crystal	symmetry	theory	result
BaGdO₃	Imma, No. 74	r2SCAN meta-GGA	zz component of the Ba electric-field-gradient tensor in its principal axis system -6.46 ×10²¹ V/m²; EFG asymmetry parameter η at the Ba site 0.65; Ba quadrupolar coupling constant CQ (absolute value) 36.9 MHz; highest Ba NQR frequency 19.7 MHz; zz component of the Gd electric-field-gradient tensor in its principal axis system -3.77 ×10²¹ V/m²; EFG asymmetry parameter η at the Gd site 0.36
MnNi₁₂Ga₃	P4/mmm, No. 123	r2SCAN meta-GGA	zz component of the Mn electric-field-gradient tensor in its principal axis system 0.06 ×10²¹ V/m²; EFG asymmetry parameter η at the Mn site 0.00; Mn quadrupolar coupling constant CQ (absolute value) 0.447 MHz; highest Mn NQR frequency 0.134 MHz